r2SCAN+rVV10 with HSE06 band edges run on F-43m BP(110) on P42/nmc HfO2(100) finished: ΔEv (film relative to the substrate) = 3.81 eV, ΔEc (film relative to the substrate) = -0.543 eV